r²SCAN-D4//ωB97X-D3(BJ) predicts that the gas-phase dissociation Mo(NtBu)F → MoF + NtBu (remark: not checked against measurements) has a bond dissociation energy at 0 K of 4.71 eV.
r²SCAN ΔSCF on r²SCAN+rVV10 geometries gives a C atom (bonded to 3 H and N; one of 2 alike) of intact adsorbed SiMe3(NMe2) on bare Pnma-NiSi(010) (shortest cell edge along b) (θ = 0.89 nm⁻²) (remark: not checked against measurements; the thin slab distorts; the surface is metastable, as it has a lower form) a core-level C 1s binding-energy shift (relative to C bonded to 3 H and N in gaseous SiMe3(NMe2), after adding the adsorbate-free surface's work function) of -0.50 eV, an initial-state part of the C 1s shift (relative to C bonded to 3 H and N in gaseous SiMe3(NMe2), after adding the adsorbate-free surface's work function) of 1.92 eV and a final-state (screening) part of the C 1s shift (relative to C bonded to 3 H and N in gaseous SiMe3(NMe2), after adding the adsorbate-free surface's work function) of -2.42 eV.
r²SCAN+rVV10 gives rutile-type TiO2 with 1 Zn and 2 Sb substituted on the Ti sublattice per 8-formula-unit cell (lowest-energy config. found, stress = 0, s.g. Imm2) (remark: not checked against measurements) a mean bond length of Ti of 1.950 Å, a shortest bond of Ti of 1.826 Å, an effective coordination number of Ti of 5.7, a largest displacement of Ti from its ideal site of 0.18 Å, a mean bond length of Sb of 1.979 Å and a shortest bond of Sb of 1.951 Å.
r²SCAN+rVV10 predicts that the etch step (*Si)3Si(OH) + H2O(g) → (*Si)2Si(OH)2 + *SiH (H2O breaking the Si-Si back bond) on hydrogen-terminated silicon (111) with one Si-H bond per top-layer atom (1.15 nm² supercell) has a change in the cell's outward dipole (at the transition state, from the surface before the step) of 0.16 e Å, a Hirshfeld charge of the reacting O atom (at the transition state) of -0.15 e, a Hirshfeld charge of the reacting H atom (at the transition state) of 0.06 e and a change in the cell's outward dipole (with the products adsorbed, from the surface before the step) of 0.03 e Å.
PBEsol + Landauer transport gives the fcc iridium (111) junction containing 3.5 nitrogen atoms per square nanometre at the interface (stack order bottom → top, close-packed atomic rows parallel, both electrodes aligned) (remark: the same calculation in r2SCAN missed its lab check on sharp joins of pure metals; an idealized interface) a specific resistance of 0.256 fΩ m², a mean electron reflection probability of 32.7 % and a Landauer conductance per area of 1.276 ×10¹⁵ S/m².
r²SCAN+rVV10//rev-vdW-DF2 predicts that surface decomposition of COOH* to CO2* + H* on the Si termination of NiSi2(111) (remark: not checked against measurements) has a reaction energy (each species adsorbed separately) of -0.35 eV.
r²SCAN gives Al-site Ag at the [001] symmetric tilt Σ5 (210) boundary in the L1₂ intermetallic Al3Sc (one Al atom replaced by solute per 1.12 nm² of GB, 2.2 Å from the boundary plane) (remark: not checked against measurements) a segregation energy from a substitutional site in bulk Al3Sc (negative if bound) of -0.23 eV.
r²SCAN+rVV10 predicts that the reaction Al-O + HCl → Al-Cl + H-O of one molecule with one Al-O bond in amorphous Al2O3 (at one 1.77 Å bond picked as typical, with the attacked Al bonded to 5 O, and the leaving O to 3 Al at angles of 130° and 134° to the bond, in the product) (remark: a learned potential made the glass; other bonds change too; the molecule falls apart with no barrier; the attacked bond doesn't fully break) has a Bader charge of the attacked Al of 2.50 e, a Bader charge of the leaving O of -1.51 e, a Bader charge of the molecule's Cl of -0.86 e and a Bader charge of the transferred H of 0.65 e.
ωB97M-V/C-PCM//B3LYP-D4 predicts that the aqueous cleavage of the Si-O bond of Si(OH)2-O in the ring Si(OH)2O(SiH2O)4 (a cluster model of SiO2) by F⁻ (3 extra explicit H2O, [etchant] = 1 M, associative pathway) (remark: this method missed its lab check) has a Gibbs energy of the reactant complex relative to the separated reactants (25 °C) of 3.1 kJ/mol, a Gibbs energy of the first transition state relative to the separated reactants (Si-F forms, 25 °C) of 18.6 kJ/mol, a Gibbs energy of the intermediate relative to the separated reactants (adduct, 25 °C) of 7.6 kJ/mol, a Gibbs energy of the second transition state relative to the separated reactants (Si-O breaks, 25 °C) of 47.3 kJ/mol and a Gibbs energy of the product complex relative to the separated reactants (25 °C) of 22.7 kJ/mol.
LAK on r²SCAN geometries predicts that an In atom (bonded to 6 O; to 5 O without the defect; 3.57 Å from the defect) at interstitial H (charge -1; as H on metal; nearest metals In at 1.8 Å, In at 2.1 Å, Ga at 3.3 Å, Zn at 3.4 Å and In at 3.6 Å) in amorphous In-Ga-Zn oxide (In:Ga:Zn = 2:2:1) (remark: such values missed their lab check, which had only other elements; a learned potential made the glass; usually not the lowest form at this charge) has a quadrupole coupling C_Q of ¹¹⁵In of -308 MHz.
r²SCAN+rVV10 gives the removal of one surface atom as Al(g) on initially bare Al(100), after adsorbing 3.1 H per nm² (1.27 nm² cell) (remark: not checked against measurements; an upper bound) a removal energy (at the easiest site found, with any ligands taken from the surface) of 4.44 eV.
PBEsol gives F interstitial at the Σ5 (310)[001] symmetric tilt grain boundary in CsCl-type RhAl (0.84 nm² per solute atom) (remark: not checked against measurements) a segregation energy from an interstitial site in bulk RhAl (negative if bound) (most stable site) of -3.16 eV.